Calculated properties

Crystal; Symmetry; Case; Method; Result
Pb₃SSeTe; P3m1; (11-20) surface plane, 8.9 Å thick; r2SCAN meta-GGA; electron affinity 3.5 eV
MgSc; R-3m; neutral Mg interstitial, 32-atom cell; GGA-PBE; density of states within about 0.4 eV of the Fermi level 1.003 states/eV per atom